Calculations on an O atom (bonded to 1 In, 1 Ga and 2 Zn; 3.52 Å from the defect) at an O vacancy holding two H (charge +2; as one H on metal and a hydroxyl; the missing O was bonded to 4 Zn; nearest metals Zn at 1.9 Å, Zn at 1.9 Å, Zn at 2.0 Å, Zn at 2.0 Å and Ga at 3.6 Å) in amorphous In-Ga-Zn-O (In:Ga:Zn = 5:1:6) with r²SCAN (remark: not checked against measurements; a learned potential made the glass; without the cell's charged background, about 0.2 eV higher per unit of positive charge; with the core hole its sign may differ) yield an initial-state O 1s binding-energy shift (relative to its element's mean in the defect-free film) of 0.24 eV and an initial-state O 1s binding-energy shift (relative to the same atom without the defect) of 0.23 eV.
Calculations on an ordered monolayer of the carboxylic acid C13H10O2 (R-COOH → RCOO* + H*, R = biphenyl-4-yl, H* on a surface anion) on clean GaN(10-10) surface (grafting density 2.43 molecules/nm², 2 per simulation cell) with r2SCAN+rVV10 on rev-vdW-DF2 geometries (remark: not checked against measurements) yield a reaction energy per molecule (from the uncoated surface and the gas, negative if favourable) of -4.33 eV.
Calculations on gaseous W(NtBu)2 (name: bis(tert-butylimido)tungsten) with binary-encounter-Bethe (BEB) theory on G0W0 levels//ωB97X-D3(BJ) (remark: not checked against measurements; spin-contaminated) yield a peak total electron-impact ionization cross section of 34.6 Å² and an electron energy at the peak of the ionization cross section of 70 eV.
With r2SCAN + harmonic transition-state theory, we obtain for C(i) migration in NbSi2 (niobium disilicide) (space group P6_222, no. 180) (slowest axis ∥ [001]) (remark: not checked against measurements) a log10 of the diffusivity in m²/s (100 °C) of -22.5, a log10 of the diffusivity in m²/s (400 °C) of -15.4, a log10 of the diffusivity in m²/s (800 °C) of -12.0, an activation energy of diffusion (Arrhenius slope at 400 °C) of 1.19 eV and a log10 of the diffusion prefactor D0 in m²/s (400 °C) of -6.5.
With HSE, we obtain for zirconium-site platinum in zircon-type ZrSiO4 (remark: this charge state isn't settled) a distance from the Pt atom to its nearest neighbour, O (charge -4) of 2.06 Å and a displacement of the Pt atom from the lattice site (charge -4) of 0.73 Å.
With r2SCAN+rVV10//rev-vdW-DF2, we obtain for the reaction 2 Hf(N(CH3)2)4(g) + SiHCl3(g) → Hf2Si(s) + 8 CH3NCH2(g) + 3 H2(g) + 3 HCl(g) (remark: this method missed its lab check, putting depositions too far uphill) an electronic reaction energy of 14.63 eV, a reaction free energy with each gas at 1 bar (200 °C) of 5.95 eV, a reaction free energy with each gas at 1 bar (300 °C) of 4.42 eV and a reaction free energy with each gas at 1 bar (400 °C) of 2.89 eV.
Calculations on aluminum-site molybdenum in Al8SbAs7 (space group F-43m, no. 216) (site 16e of an ordered alloy, neighbours 3×As and 1×Sb, ⟨d⟩ = 2.49 Å) with DD-RSH-CAM yield a zero phonon line (hole capture at charge 0) of 0.95 eV, a relaxation energy (hole capture at charge 0) of 0.23 eV, a mean phonon energy (hole capture at charge 0) of 28 meV, a lower bound on the Huang Rhys factor (hole capture at charge 0) of 8.3, a classical barrier to nonradiative capture (hole capture at charge 0) of 0.56 eV and an emission peak if radiative (hole capture at charge 0) of 0.72 eV.
With r²SCAN, we obtain for a defect pair of a vacancy on the oxygen sublattice and a hydrogen interstitial defect in tetragonal tin(II) oxide (in the q = +1 charge state) (remark: the H fills the vacancy) a Bader charge of Sn (mean over 4 atoms 2.3 Å from the defect's centre) of 1.25 e, a Bader charge of O (mean over 4 atoms 2.6 Å from the defect's centre) of -1.31 e, a Bader charge of O (mean over 4 atoms 3.8 Å from the defect's centre) of -1.31 e and a Bader charge of Sn (mean over 3 atoms 4.3 Å from the defect's centre) of 1.32 e.
Calculations on an O atom (bonded to 1 In, 1 Ga and 2 Zn; 3.35 Å from the defect) at interstitial H (charge -1; as a hydroxyl; nearest metals Zn at 2.4 Å, Ga at 2.4 Å, Ga at 2.5 Å, Ga at 2.7 Å and In at 2.9 Å) in amorphous In-Ga-Zn-O (In:Ga:Zn = 3:2:1) with r²SCAN (remark: not checked against measurements; a learned potential made the glass; metals trap two of the electrons, and in HSE06 such forms are almost never as stable as charge +1; includes a lasting rearrangement of the glass; without the cell's charged background, about 0.2 eV higher per unit of positive charge; with the core hole its sign may differ) yield an initial-state O 1s binding-energy shift (relative to its element's mean in the defect-free film) of 0.35 eV and an initial-state O 1s binding-energy shift (relative to the same atom without the defect) of -0.09 eV.
With r²SCAN, we obtain for InN (P63mc) with Se on 6.25% of the N sites (2.0×10²¹ cm⁻³) (periodic array of neutral dopants, at the undoped r2SCAN lattice) (remark: not checked against measurements) a mean linear lattice strain if the cell were freed of 1.515 %, a lattice strain along c if the cell were freed of 1.942 %, a lattice strain perpendicular to c if the cell were freed of 1.302 % and a linear lattice strain per dopant density of 7.56 Å³.
Calculations on an O atom (bonded to 3 Ga; 3.43 Å from the defect) at an O vacancy (charge 0; the missing O was bonded to 1 In and 2 Ga; nearest metals Ga at 1.5 Å, In at 1.9 Å, Ga at 2.4 Å, In at 3.2 Å and Ga at 3.6 Å) in amorphous InGaO_x (In/Ga = 1/2) with LAK on r2SCAN geometries (remark: such values missed their lab check; a learned potential made the glass) yield a quadrupole coupling C_Q of ¹⁷O of 4.06 MHz.
With r2SCAN+rVV10//rev-vdW-DF2, we obtain for the reaction step from Zn(C2H5)2* and WO2Cl2* to Zn(C2H5)2Cl* and WO2Cl* on the W(110) facet (remark: the same calculation in rev-vdW-DF2 missed its lab check; a pose with a barely broken bond is lower; the path's real top is probably higher; only an estimate, as no saddle converged) an activation barrier from the separately adsorbed reactants of 1.78 eV.
With harmonic transition-state theory on r2SCAN+rVV10//rev-vdW-DF2, we obtain for the reaction HI* → H* + I* on Mo(110) precovered with 10.7 F per nm² (1.12 nm² cell) (remark: the same calculation in rev-vdW-DF2 missed its lab check on clean surfaces' barriers; the layer rearranges into a higher form than its reference, and a lower one may exist; the layer has a lower arrangement that the search missed; the saddle is mainly another motion than the bond's breaking) a log10 of the backward rate constant in s⁻¹ (300 °C, per site at unit coverages) of -7.2.
With HSE06 on r2SCAN+rVV10 geometries, we obtain for rutile-phase TiO2 containing 2 In and 1 W in place of Ti atoms per 16 formula units (minimum-energy configuration among those examined, symmetry P1, at zero applied stress) (remark: not checked against measurements; the rutile cell can't hold a distortion that may lower it) a computed band gap of 3.38 eV.
With GGA-PBEsol, we obtain for the band of the Si-O stretch of O bonded to Hf and Si (mixed with the Hf-O stretch of O bonded to Hf and Si; one mode per cell) at the reacting site before the step Hf-O-H* + InMe3 → Hf-O-InMe2* + CH4 (earlier: HfCl4 binds at O-H and loses Cl as HCl, then H2O replaces the grafted group's Cl with OH, releasing HCl (three times)) on low-cristobalite SiO2(101) (single-silanol coverage: 4.9 nm⁻²) (in-plane cell area of 1.6 nm²) (remark: not checked against measurements) an infrared intensity (per cell, field normal to the surface) of 180 km/mol.
Calculations on α-Ga2O3 (R-3c) with Cl/(Cl+O) = 2.08% (1.3×10²¹ cm⁻³) (without spin-orbit coupling, periodic arrangement of neutral dopant atoms, undoped bulk r2SCAN cell dimensions) with TASK on r2SCAN geometries (remark: the same calculation in HSE06 missed its lab check) yield a Fermi level above the valence band edge of 5.784 eV, an optical effective mass of the electrons of 0.449 m_e and a unscreened plasma energy of 1.99 eV.
With RPBE on r2SCAN geometries, we obtain for scandium diffusing by the vacancy mechanism in Ru (elemental ruthenium) (space group P6_3/mmc, no. 194) (on the Ru sublattice, in a pair with one Ru vacancy) (remark: not checked against measurements) a migration barrier (in all three dimensions) of 2.07 eV, a top of the highest hop in which the guest moves (above the lowest guest-vacancy pair) of 0.35 eV and a solute-vacancy binding energy (positive if they attract) of 0.37 eV.
With harmonic transition-state theory on rev-vdW-DF2, we obtain for the reaction MoF5* + H* → MoF4* + HF* on Mo/N-terminated β-Mo2N(001) (remark: this method missed its lab check on barriers; a lower minimum than the products' lies just after the saddle; the path's real top is probably higher; only an estimate, as no saddle converged) a log10 of the backward rate constant in s⁻¹ (300 °C, per site at unit coverages) of 8.4.
Calculations on a defect pair of hafnium-site silicon and hafnium-site zirconium in ferroelectric orthorhombic hafnium dioxide (charge -1, spin 1/2, about C1 symmetry, nucleus: O with 1 Si at 1.71 Å and 2 Hf at 2.11 to 2.23 Å, 1.71 Å from the atom with the most spin) with HSE (remark: the electron may be partly the host's own) yield a principal ¹⁷O hyperfine value (smallest in size) of -44.6 MHz, a principal ¹⁷O hyperfine value (middle in size) of -45.5 MHz, a principal ¹⁷O hyperfine value (largest in size) of -68.2 MHz and a core-polarization part of the isotropic ¹⁷O hyperfine coupling of 5.11 MHz.
Calculations on hafnium-site bismuth in hafnon (hafnium(IV) silicate) (N↑ − N↓ equivalent to 1 μB at q = 0 and 0 μB at q = -1) with DD-r2SCAN (remark: such values missed their lab check) yield a vertical emission energy if radiative (electron capture at charge 0) of 4.81 eV, a vertical photoionization energy (electron release from charge -1) of 6.84 eV, a vertical emission energy if radiative (hole capture at charge -1) of 1.75 eV and a vertical photoionization energy (hole release from charge 0) of 3.77 eV.
Calculations on a shorted FeCAP made of (001)-oriented Pca21 ZrO2 and W(110) electrodes (10 cation planes thick, bcc W strained to fit the film, abrupt single-domain model, polarization counted from cubic fluorite, at the interface that the polarization points away from) with r2SCAN+rVV10 (remark: not checked against measurements) yield a distance from the film's outermost cations to the electrode's first plane of 2.80 Å, a buckling of the electrode's first plane of 0.24 Å, a Bader charge of the nearer half of the electrode of 3.12 e/nm², a mean Bader charge of the film's outermost O of -1.26 e and a greatest height of the film's O beyond its outermost cations of 1.41 Å.
With transition-state theory with Eckart tunneling on ωB97M-V//ωB97X-D3(BJ), we obtain for the protonolysis reaction Al(CH3)2Cl + CH3C(O)OH → Al(CH3C(O)O)(CH3)2 + HCl in the gas phase (remark: this method missed its lab check on rates; overstated, as the saddle lies below the reactants) a log10 of the rate constant in cm³ molecule⁻¹ s⁻¹ (100 °C, high-pressure limit) of -11.9, a log10 of the rate constant in cm³ molecule⁻¹ s⁻¹ (200 °C, high-pressure limit) of -12.5, a log10 of the rate constant in cm³ molecule⁻¹ s⁻¹ (300 °C, high-pressure limit) of -12.8 and a log10 of the rate constant in cm³ molecule⁻¹ s⁻¹ (400 °C, high-pressure limit) of -13.0.
Calculations on a defect pair of hafnium-site gallium and a vacancy on the oxygen sublattice in HfZrO4 (hafnium zirconate) (space group Pc, no. 7) (O site, 2 Hf + 1 Zr neighbours at a mean 2.11 Å, net moment 1 μB at charge 0 and 0 μB at charge -1) with HSE06 + one-dimensional multiphonon theory (remark: one charge is never the lowest (negative U); one vibration describes it poorly; the host also self-traps holes; other routes probably dominate; such values missed their lab check badly, and real capture can be far faster) yield a direct multiphonon capture cross-section at 300 K (hole capture at charge -1) of 3.2e-22 cm², a direct multiphonon capture cross-section at 150 K (hole capture at charge -1) of 3.9e-23 cm², a direct multiphonon capture cross-section at 450 K (hole capture at charge -1) of 2.5e-21 cm², a direct multiphonon capture coefficient at 300 K (hole capture at charge -1) of 2.4e-15 cm³/s and an activation energy of the capture cross-section near 300 K (hole capture at charge -1) of 0.11 eV.
Calculations on germanium-site copper in rutile germanium oxide (charge +1, spin 2, about C2v symmetry, nucleus: O with 1 Cu at 1.98 Å and 2 Ge at 1.98 to 2.04 Å, 1.98 Å from the atom with the most spin, mean of 2 alike) with HSE yield an isotropic ¹⁷O hyperfine coupling a of -24.8 MHz, an axial ¹⁷O hyperfine coupling b (A∥ = a + 2b) of -29.6 MHz, a quadrupole coupling eQVzz/h of ¹⁷O of -11.4 MHz, a field-gradient asymmetry η of 0.19, a net spin on the atom (in its Voronoi cell) of 0.942 electrons and a net s spin on the atom (in its PAW sphere) of 0.018 electrons.